D023 ZrAl$_3$ (I4/mmm, No. 139), (100) surface, 4.0-Å-thick slab by r²SCAN -> vacuum work function 3.92 eV [lab value: ZrAl3 (phase not stated): work function = 3.31 eV (1400 K, approximate)]
WPd5Cu4 (P4/mmm), (110) surface, 3.9 Å film by r²SCAN -> vacuum work function 4.87 eV
Sr$_3$Al$_2$SnGe (Imm2, No. 44), (100) surface, 6.5-Å-thick slab by GGA-PBEsol -> vacuum work function 3.18 eV
BaPd$_2$Au (R$\bar{3}$m, No. 166), (11$\bar{2}$0) surface, 4.6-Å-thick slab by GGA-PBEsol -> vacuum work function 3.99 eV
Ba$_5$Ga$_2$Bi$_5$ (C2/m, No. 12), (110) surface, 4.5-Å-thick slab by HISS -> vacuum work function 2.98 eV
NiAu3 (P4/mmm), (110) surface, 4.1 Å film by HSE03 (remark: doubtful) -> vacuum work function 5.16 eV
SrMgIn$_3$ (I$\bar{4}$m2, No. 119), (100) surface, 9.3-Å-thick slab by r²SCAN -> vacuum work function 3.66 eV
TaIr (Pmma), (100) surface, 6.9 Å film by HSE06 -> vacuum work function 4.66 eV
WTi$_3$Mo$_2$C$_6$ (C2/m, No. 12), (100) surface, 13.7-Å-thick slab by vdW-DF3-opt2 -> vacuum work function 4.34 eV
Y$_3$Au$_2$Ga (P4/mmm, No. 123), (110) surface, 5.0-Å-thick slab by HISS -> vacuum work function 3.41 eV
PtNi2 (Cmcm), (010) surface, 11.0 Å film by GGA-PBEsol -> vacuum work function 5.41 eV
Co$_8$Si (I4/mmm, No. 139), (110) surface, 20.8-Å-thick slab by AM05 -> vacuum work function 4.42 eV
NpCu$_2$Ge$_2$ (I4/mmm, No. 139), (100) surface, 6.0-Å-thick slab by LDA -> vacuum work function 4.30 eV
MgPt$_2$In (I4/mmm, No. 139), (100) surface, 6.2-Å-thick slab by HISS -> vacuum work function 4.15 eV
Pd$_2$In (Pnma, No. 62), (001) surface, 8.2-Å-thick slab by GGA-PBEsol -> vacuum work function 4.47 eV
CoSn$_4$ (I4$_1$/acd, No. 142), (001) surface, 17.3-Å-thick slab by GGA-PBEsol -> vacuum work function 4.23 eV
ordered NiSe$_{1.5}$S$_{0.5}$, neutral sulfur monovacancy ($\mathrm{V_{S}}$) in a sheet, 36 atoms/cell by r²SCAN (remark: doubtful) -> vacuum work function 5.40 eV
Zr$_3$S$_5$Te, sulfur-site antimony ($\mathrm{Sb_{S}}$) (site 1 of 2) in a sheet, substitution level 1/20 by mTASK -> vacuum work function 5.86 eV
Sc$_6$GeS$_5$ (C2/m, No. 12), (010) surface, 16.5-Å-thick slab by GGA-PBEsol -> vacuum work function 3.04 eV
Mg$_3$La$_3$Pt$_2$Pd (P$\bar{6}$2m, No. 189), (10$\bar{1}$0) surface, 13.2-Å-thick slab by GGA-PBEsol -> vacuum work function 2.77 eV
L12 FePd$_3$, (311) surface, 3.5-Å-thick slab by r²SCAN -> vacuum work function 4.50 eV
CuZrP$_2$ (P4/nmm, No. 129), (100) surface, 8.9-Å-thick slab by r²SCAN -> vacuum work function 4.61 eV
WSeTe, tungsten-site gallium ($\mathrm{Ga_{W}}$) in a sheet, dopant: Ga, 25% by mTASK (remark: doubtful) -> vacuum work function 5.12 eV
LaPtPdAl$_2$ (P4/nmm, No. 129), (100) surface, 6.5-Å-thick slab by r²SCAN -> vacuum work function 3.79 eV
BaPd$_2$SnSb (P2$_1$/m, No. 11), (010) surface, 9.3-Å-thick slab by HISS -> vacuum work function 3.98 eV
Sc$_3$TeSe (P2$_1$/m, No. 11), (010) surface, 7.8-Å-thick slab by TASK -> vacuum work function 2.86 eV
Mn$_3$Pd$_7$ (C2/m, No. 12), (100) surface, 20.3-Å-thick slab by HSE06 (remark: not the ground state) -> vacuum work function 4.26 eV
PdNiIn$_2$ (Fm$\bar{3}$m, No. 225), (110) surface, 4.5-Å-thick slab by HSE06 -> vacuum work function 4.47 eV
PtCu$_2$ (P$\bar{3}$m1, No. 164), (11$\bar{2}$0) surface, 6.7-Å-thick slab by r²SCAN -> vacuum work function 4.57 eV
Fe$_3$Ir$_8$ (C2/m, No. 12), (100) surface, 8.1-Å-thick slab by HSE06 (remark: doubtful) -> vacuum work function 4.94 eV
SnPtGe (F$\bar{4}$3m, No. 216), (110) surface, 6.6-Å-thick slab by GGA-PBEsol -> vacuum work function 4.56 eV
Sc6CN2, (100) film, about 14 Å thick (on the ordered crystal's own axes) by GGA-PBEsol -> vacuum work function 2.83 eV